formula; case; theory; remark; result
O vacancy close to the GaN(0001)/HfO2 interface; 0.8 Å into the amorphous HfO2 from interface 1, the Ga face, (0001), of GaN against HfO2, at a site bonded to 1 Ga + 2 Hf, Fermi level at the VBM of GaN, against O2 molecules; HISS; "one site in one model; includes a wider rearrangement of the stack; not converged with the cell's size; not checked against measurements"; "defect formation energy in charge state +1 2.70 eV; defect formation energy in charge state 0 5.14 eV"
RuO adsorbed on RuAl(110) exposing both Al and Ru atoms; -; optB88-vdW//rev-vdW-DF2; "the same calculation in rev-vdW-DF2 missed its lab check; some starts fell apart, so it may be short-lived"; formation energy (reference species: Ru(s), H2O(g), H2(g)) 1.18 eV
near-interfacial nitrogen vacancy in the Si3N4/Si(001) system; 2.1 Å deep in amorphous Si3N4 measured from interface 1, site bonded to 3 Si atoms, Fermi level at the VBM of Si, N2 molecules as reservoir; HSE06 hybrid DFT; "one site in one model; a lower state of another sort isn't counted; not checked against measurements"; defect formation energy in charge state +1 3.20 eV
SiH2I adsorbed on Ru/Si-terminated CsCl-type RuSi(110) precovered with 14.4 Si per nm²; 0.97 nm² cell; rev-vdW-DF2; "this method missed its lab check on clean surfaces; the surface itself rearranges"; "formation energy E_f with respect to gaseous SiH4, HI and H2 -1.28 eV; ΔΔE_ads vs. clean surface (positive = weaker binding) 1.02 eV"
TaH3(NH3)Cp2 adsorbed on N-terminated ε-TaN(10-11); -; RPBE//rev-vdW-DF2; "the same calculation in rev-vdW-DF2 missed its lab check; an adsorbate's ring lies on the surface, and has nearly left its metal; some starts fell apart, so it may be short-lived"; formation energy referenced to solid Ta and gas-phase CH4, NH3 and H2 11.44 eV
interstitial O near the a-HfO2/a-In3GaZn2O8 interface; 5.1 Å deep in a-HfO2 from interface 1, 3 Hf + 1 O bonded in charge state +2, 3 Hf bonded in charge state -2, EF = VBM of amorphous In3GaZn2O8, O2-molecule chemical potential; HSE06 hybrid DFT; "one site in one model; the defect moves or rebonds away from this site; a charge may be bound only by the small cell; not checked against measurements"; defect formation energy in charge state +1 1.11 eV
SiH3SiH2SiH2 adsorbed on I-precovered (5.2 nm⁻²) Si-terminated NbSi2(10-12); simulation cell of 1.53 nm² in the surface plane; RPBE//rev-vdW-DF2; "the same calculation in rev-vdW-DF2 missed its lab check on clean surfaces; the layer rearranges into a higher form than its reference, and a lower one may exist"; formation energy ΔEf with respect to gaseous SiH4 and H2 0.28 eV
CH3CH(CH3)N adsorbate on Ni2Al3(10-11), Al-terminated; -; RPBE//rev-vdW-DF2; the same calculation in rev-vdW-DF2 missed its lab check; formation energy E_f with respect to gaseous CH4, NH3 and H2 1.94 eV
Rh(100) with adsorbed CHCHCHCHCC; -; r²SCAN+rVV10//rev-vdW-DF2; the same calculation in rev-vdW-DF2 missed its lab check; formation energy ΔEf with respect to gaseous CH4 and H2 5.65 eV
SiHCl2 adsorbed on Si-terminated RhSi(011) (MnP type, axes b < a < c) carrying 20.2 preadsorbed Rh per nm²; simulation cell of 1.58 nm² in the surface plane; RPBE//rev-vdW-DF2; the same calculation in rev-vdW-DF2 missed its lab check on clean surfaces; formation energy E_f with respect to gaseous HCl, SiH4 and H2 -3.19 eV
W(110) with adsorbed SiHBr2; -; r²SCAN+rVV10//rev-vdW-DF2; "the same calculation in rev-vdW-DF2 missed its lab check; some starts fell apart, so it may be short-lived"; formation energy E_f with respect to gaseous HBr, SiH4 and H2 -4.32 eV
CCH2CH2C on Ir(111) with 3.9 preadsorbed N atoms per nm²; simulation cell of 1.03 nm² in the surface plane; rev-vdW-DF2; this method missed its lab check on clean surfaces; "formation energy ΔEf with respect to gaseous CH4 and H2 3.43 eV; ΔΔE_ads vs. clean surface (positive = weaker binding) 0.81 eV"
cyclo-C(CH2CH3)(SiI2)CHCHCHCH adsorbed on the Co/Si-terminated CoSi2(110) surface; -; r²SCAN+rVV10//rev-vdW-DF2; "the same calculation in rev-vdW-DF2 missed its lab check; some starts fell apart, so it may be short-lived"; formation energy relative to CH4(g), SiH4(g), HI(g) and H2(g) 3.84 eV
interstitial oxygen close to the interface of a-Al2O3 on 1L MoS2; 0.2 Å into the monolayer MoS2 from interface 1, bonded to 1 S at charge 0, bonded to 1 Al + 1 S at charge -2, Fermi level at the VBM of monolayer MoS2, against O2 molecules; HSE06+D3(BJ); "one site in one model; includes a wider rearrangement of the stack; the defect moves or rebonds away from this site; not converged with the cell's size; not checked against measurements"; defect formation energy in charge state 0 -0.73 eV
O_i in amorphous InGaZnO4 generated with a cooling rate of 270 K/ps; at a site where it sits at charge 0 as a peroxide ion, one O bonded to Zn at 1.94 and 1.98 Å, the other O to Zn at 1.93 Å and In at 2.15 Å, EF at the CBM, referenced to ½O2; DD-PBE0; "a learned potential made the glass; not checked against measurements, and a related check on crystals missed; one site in one model; includes a lasting rearrangement of the glass"; formation energy in charge state -2 -1.44 eV
F_O in amorphous In-Zn oxide (In:Zn = 1:3); O site whose first shell was Zn (1.93, 1.96, 2.19 Å) and In (2.17 Å), electron chemical potential at the CBM, atomic chemical potentials set by ½F2 and ½O2; r2SCAN meta-GGA; "a learned potential made the glass; not checked against measurements; one site in one model"; formation energy in charge state +1 -1.57 eV
Ta adatom on Al-terminated Al3Ta(110) at an Al precoverage of 17.2 nm⁻²; simulation cell of 1.4 nm² in the surface plane; rev-vdW-DF2; "this method missed its lab check on clean surfaces; the surface itself rearranges; an adsorbed state may be short-lived"; "E_f vs. bulk Ta 2.19 eV; ΔΔE_ads vs. clean surface (positive = weaker binding) 0.00 eV"
interstitial H near the interface of SiO2 on Si0.75Ge0.25(001) strained to Si; 0.9 Å into the amorphous SiO2 from interface 2, bonded to 1 O at charge +1, bonded to 1 Si at charge -1, Fermi level at the VBM of Si0.75Ge0.25, against H2 molecules; HISS; "one site in one model; not checked against measurements"; defect formation energy in charge state +1 0.63 eV
Pt(PF3) on Si-terminated PtSi(011) (cell axes b < a < c) pre-covered with 12.7 Pt/nm²; simulation cell of 1.58 nm² in the surface plane; r²SCAN+rVV10//rev-vdW-DF2; "the same calculation in rev-vdW-DF2 missed its lab check on clean surfaces; the surface itself rearranges; the layer rearranges into a lower form than its reference; an adsorbed state may be short-lived; the layer is metastable"; "formation energy referenced to solid Pt and gas-phase HF, PH3 and H2 -3.27 eV; ΔΔE_ads vs. clean surface (positive = weaker binding) -0.06 eV"
COOH(ads) on Ru(0001) with an initial acetylacetonate coverage of 2.5 per nm²; 1.59 nm² cell, acac: acetylacetonate; rev-vdW-DF2; this method missed its lab check on clean surfaces; formation energy E_f with respect to gaseous H2O, CH4 and H2 1.13 eV
SiH2 adsorbed on F-precovered (17.7 nm⁻²) Si-terminated Mo3Si(110); simulation cell of 1.35 nm² in the surface plane; r²SCAN+rVV10//rev-vdW-DF2; "the same calculation in rev-vdW-DF2 missed its lab check on clean surfaces; the surface itself rearranges; the layer rearranges into a higher form than its reference, and a lower one may exist; an adsorbed state may be short-lived"; "formation energy ΔEf with respect to gaseous SiH4 and H2 1.30 eV; ΔΔE_ads vs. clean surface (positive = weaker binding) 2.34 eV"
Sn on Si's site near the interface of pseudomorphic Si0.75Ge0.25 on Si(001); 2.1 Å into the Si0.75Ge0.25 from interface 1, at a site bonded to 4 Si, Fermi level at the VBM of Si0.75Ge0.25, against grey Sn and Si; HSE06 hybrid DFT; "one site in one model; a hybrid's energy for a metal is a doubtful reference; not checked against measurements"; defect formation energy in charge state 0 0.59 eV
adsorbed cyclo-C(O)CCH2CH2CHCCH2CH2 on the (111) surface of platinum; -; r²SCAN+rVV10//rev-vdW-DF2; the same calculation in rev-vdW-DF2 missed its lab check; formation energy E_f with respect to gaseous H2O, CH4 and H2 8.26 eV
H interstitial in amorphous In-Al-O (In:Al = 2:1); averaged across sites, EF at the CBM, relative to half the H2 energy; DD-PBE0; "a learned potential made the glass; not checked against measurements"; "formation energy in charge state +1 -0.19 eV; formation energy E_f of the -1 charge state (-1 state restricted to the hydride) 0.52 eV"